First-principles data

We ran DFT-r2SCAN on A15 V3Sn and found that its density of states within about 0.4 eV of the Fermi level is 1.265 states/eV per atom. When HfZrSe3 [R-3] is calculated with DFT-PBEsol, the density of states within about 0.4 eV of the Fermi level is 0.455 states/eV per atom and the energy of mixing from Hf2Se3 and Zr2Se3 in the R-3 structure is 1.455 meV/atom. We ran DFT-PBEsol on Y4Sb3Bi [I4/mmm] (remark: doubtful: the average over energy may be far from the value at the Fermi level itself, and can even change the other way) and found that its density of states within about 0.4 eV of the Fermi level is 0.171 states/eV per atom. When a neutral Fe vacancy (site 2 of 3) in ScFe12 [Immm] (26-atom cell) is calculated with DFT-PBEsol (remark: doubtful: it relaxed to a cell whose proportions differ from the given one's by over 8%), the density of states within about 0.4 eV of the Fermi level is 1.226 states/eV per atom, the spin polarisation near the Fermi level is 8.10 %, the net spin moment of the cell is 41.8 μB and the largest spin moment on one atom is 2.959 μB.